DFT results

Crystal, Symmetry, Case, Theory, Remark, Result
isolated system of one neutral silicon atom and one neutral bismuth atom, -, "lowest-energy state found, with respect to the isolated atoms", scalar-relativistic r2SCAN, "not checked against measurements; lacks spin-orbit coupling, which matters here", interaction energy at a separation of 1 Å 144.9 eV; interaction energy at a separation of 1.1 Å 94.43 eV; interaction energy at a separation of 1.2 Å 62.53 eV; interaction energy at a separation of 1.3 Å 41.58 eV; interaction energy at a separation of 1.4 Å 27.38 eV; interaction energy at a separation of 1.5 Å 17.54 eV
"pair of bare Ru(0001) and, as its reference, amorphous SiO₂ with 4.1 OH/nm²", -, "initial uptake of MoCl5 after the inhibitor butanal (100 Pa; a layer with a one-molecule gap in each cell wherever it stays), precursor partial pressure 10 Pa", transition-state theory on r2SCAN+rVV10 (no better than guessing on published processes), "this method missed its lab check on sticking probabilities; first steps on ideal surfaces, not a film's selectivity; one patch of a glass that a learned potential made; the slab has a lower form; this approach missed its lab check on selectivity; uptake on Ru(0001) may be too high; uptake on SiO2 may be too low", "lg of the substrate-to-substrate uptake rate ratio, Ru(0001) divided by SiO₂, T = 250 °C 1.0; lg of the substrate-to-substrate uptake rate ratio, Ru(0001) divided by SiO₂, T = 400 °C 1.8; lg of the substrate-to-substrate uptake rate ratio, Ru(0001) divided by SiO₂, T = 550 °C 2.2"
Pca2₁ Hf₀.₅Zr₀.₅O₂ with 6.25% Ce on the cation sites, -, "mechanically free, single Hf₁₅Zr₁₅Ce₂O₆₄ SQS, monodomain, long axis as 1, polarization as 3, sign of P taken from the fluorite reference", LDA, not checked against measurements, stiffness tensor element c44 88 GPa; stiffness tensor element c55 92 GPa; stiffness tensor element c66 129 GPa
bare (110) face of tungsten, -, "tetrakis(dimethylamido)hafnium adsorbed on a full inhibitor layer of thiophene (bound by thiophene → C4H4S*; 2.7 per nm²), 1.48 nm² surface unit cell", transition-state theory on optB88-vdW//r2SCAN+rVV10, not checked against measurements; with estimated vibrations, Arrhenius desorption activation energy of the intact molecule at 250 °C 1.02 eV; base-10 logarithm of the rate constant for desorption of the intact molecule in s⁻¹ at 150 °C 6.9; base-10 logarithm of the rate constant for desorption of the intact molecule in s⁻¹ at 250 °C 9.2; base-10 logarithm of the rate constant for desorption of the intact molecule in s⁻¹ at 350 °C 10.8
a-In–Ga–Zn–O with cation ratio In:Ga:Zn = 4:1:1, -, "In atom (bonded to 5 O and 1 H; to 6 O without the defect; 2.13 Å from the defect) at an O vacancy holding two H (charge 0; as two H on metals; the missing O was bonded to 2 In, 1 Ga and 1 Zn; nearest metals Ga at 2.0 Å, In at 2.4 Å, Zn at 2.4 Å, In at 2.5 Å and In at 3.2 Å)", r2SCAN, "such values missed their lab check, which had only other elements; a learned potential made the glass", C_Q(¹¹⁵In) 238 MHz; EFG asymmetry parameter η 0.63
gas-phase dissociation C5F10O → i-C3F7 + CF3CO, -, parent molecule: perfluoro(3-methyl-2-butanone), PBE0-D3(BJ)//ωB97X-D3(BJ), not checked against measurements, BDE(0 K) 3.08 eV
Pca2_1 HfO₂ (011) slab in vacuum (8 cation layers), -, "polar axis c, with 1 × (O²⁻ added on the positive face and O²⁻ taken off on the negative face) per 37 Å² cell", r2SCAN+rVV10, not checked against measurements; it may have no barrier to the lower form; only metastable, average M–O_2c bond length on the positive polar face 1.98 Å; average q_Bader of O bound to 2 cations (P+ face) -1.26 e; average M–O_3c bond length on the positive polar face 2.12 Å; average q_Bader of O bound to 3 cations (P+ face) -1.32 e
a-In–Ga–Zn–O with cation ratio In:Ga:Zn = 2:2:1, -, "In atom (bonded to 6 O; to 5 O without the defect; 2.73 Å from the defect) at interstitial H (charge -1; as a hydroxyl; nearest metals Zn at 2.5 Å, In at 2.7 Å, Zn at 2.7 Å, In at 3.0 Å and Ga at 3.1 Å)", HSE06 on r2SCAN geometries, "such values missed their lab check, which had only other elements; a learned potential made the glass; metals trap two of the electrons, and in HSE06 such forms are almost never as stable as charge +1; the sign means little, as η is near 1", C_Q(¹¹⁵In) 178 MHz
cubic Ru, "Fm-3m, No. 225", "CTB on (111), 3% compressive strain normal to the plane, including the work done against the constant normal stress", r2SCAN, not checked against measurements, planar fault energy -358 mJ/m²
cubic GaP, "F-43m, No. 216", "Tl substituting for Ga at the (110) antiphase boundary, after shear displacement parallel to the boundary plane, starting from the ideal structure, defect charge q = 0", r2SCAN (VASP), not checked against measurements; the reference site may not be converged, "E_seg at the site nearest the fault plane, negative for binding -0.270 eV"
"amorphous Si₂N₂O (1.7 NH₂/nm², 3.4 OH/nm², 3.4 NH/nm²)", -, "reaction N-H* + PCl3 → N-PCl2* + HCl, 1.18 nm² slab cell, gas phase at 10 Pa", transition-state theory on ωB97M-V//r2SCAN+rVV10, not checked against measurements; its edge-sharing tetrahedra may be unusually reactive; one patch of a glass that a learned potential made; the adsorbed by-product has given its proton to another atom; the slab has a lower form, "Arrhenius desorption energy E_des of the gaseous product, T = 250 °C 0.49 eV; log10(k_des/s⁻¹) of the gaseous product at 250 °C 11.8"
"O-vacancy defect with 2 added F near the interface of amorphous SiO₂ on amorphous InGaZnO₄, model 2", -, 1.8 Å from interface 2 on the amorphous SiO₂ side, HISS, one site in one model; not checked against measurements, "E_reaction (passivation, F₂ reservoir) at E_F = E_midgap of amorphous InGaZnO₄, negative for exothermic -5.36 eV; ΔE_rxn for passivation from 2 HF releasing H₂ (exothermic negative), at mid-gap E_F of amorphous InGaZnO₄ 0.72 eV"
otherwise clean Si(001)-2×1, -, "reaction F* + H* → HF(g) (recombinative desorption) at the two atoms of one dimer (Si-F and Ge-H), 2.36 nm² surface cell", HSE06-D3(BJ)//r2SCAN+rVV10, "its k-points omit Γ, so the gap may be too wide", "theoretical E_LUMO − E_HOMO of the thin slab before the step (surface states counted) 1.00 eV; energy of the slab's highest occupied state with respect to vacuum prior to reaction -5.56 eV; pre-reaction slab LUMO (vs. vacuum) -4.56 eV; theoretical band gap of the thin slab at the transition state (surface states included) 1.00 eV; theoretical band gap of the thin slab after the reaction step (surface states included, any gas-phase product removed) 0.95 eV; top of the slab's occupied states referenced to vacuum after the step once any gaseous product has left -5.48 eV"
AlClF adsorbed on Al/Ir-terminated IrAl(110), -, -, r2SCAN+rVV10//rev-vdW-DF2, the same calculation in rev-vdW-DF2 missed its lab check, "formation energy ΔE_f with respect to solid aluminum and gaseous HCl, HF and H₂ -4.68 eV"
Pca2_1 HfO₂ (001) slab in vacuum (6 cation layers), -, "polar axis c, 1×2 cell, with 2 × (OH⁻ added on the positive face and H⁺ added on the negative face), doped with 1 Al for Hf and 1 F for O per 52 Å² cell, dopants in the outermost cation layer at the polarization's positive face", r2SCAN+rVV10, not checked against measurements; sensitive to the arrangement of H, doping-induced shift of the vacuum level at the positive polar face relative to that at the negative polar face -0.10 eV
conversion of adsorbed AlH₂ and adsorbed CuI into adsorbed AlH₂I and adsorbed Cu on Al-terminated θ-CuAl₂(001), -, -, r2SCAN+rVV10//rev-vdW-DF2, the same calculation in rev-vdW-DF2 missed its lab check; the surface itself rearranges, E_act vs. separately adsorbed reactants 0.42 eV
isolated system of one neutral aluminum atom and one neutral xenon atom, -, "collision: head-on, energy: CM frame, electronic state: lowest found", scalar-relativistic PBE0, not checked against measurements, closest-approach distance at 1000 eV 0.552 Å; closest-approach distance at 3000 eV 0.3697 Å
SiH₄ on α-quartz SiO₂(0001) with 9.7 F per nm², -, associative (non-dissociative) adsorption at 0.70 nm⁻², RPA@PBEsol//r2SCAN+rVV10, not checked against measurements, "adsorption energy, negative when adsorption is favourable -0.10 eV"
a-InGaZnO₄ at a low density of 4.75 g/cm³, -, "In atom (bonded to 5 O; 2.95 Å from the defect) at interstitial H (charge +1; as a hydroxyl; nearest metals Ga at 2.5 Å, Ga at 2.5 Å, Zn at 2.6 Å, In at 2.9 Å and In at 3.2 Å)", LAK on r2SCAN geometries, "such values missed their lab check, which had only other elements; a learned potential made the glass; the structure isn't a minimum in HSE06", C_Q(¹¹⁵In) -222 MHz
"SiF₃-H oxidation at the Si-H bond (oxidant: HO₂⁻, solvent: water)", -, "reactants plus 3 explicit H2O, etchant conc. 1 M, multistep oxidative route", DLPNO-CCSD(T)/CBS//B3LYP-D4 plus ωB97M-V/SMD solvation, this method missed its lab check, Gibbs energy of activation at 25 °C taken as the largest increase from the reactants or any preceding minimum on or off the reaction path 64.8 kJ mol⁻¹; lg(k/s⁻¹) per bond from Eyring theory at 25 °C and c(etchant) = 1 mol/L 1.4
cyclic adsorbate cyclo[C(C)CCHCHCH] on an Ir(111) slab, -, -, rev-vdW-DF2, this method missed its lab check, formation energy w.r.t. CH₄(g) + H₂(g) 6.56 eV
gas-phase dissociation GeCl2(NEt2)⁻ → GeCl(NEt2) + Cl⁻, -, -, ωB97M-V//ωB97X-D3(BJ), not checked against measurements, dissociation energy at 0 K 1.45 eV
loss of Cl⁻ from the loosely bound RuCl₂(CO)₄⁻ complex to give RuCl(CO)₄ in the gas phase, -, -, ωB97M-V//ωB97X-D3(BJ), not checked against measurements, dissociation energy at 0 K 1.30 eV
gaseous SiH(OEt)3, -, name: triethoxysilane, ωB97X-D3(BJ), -, ZPE correction 6.113 eV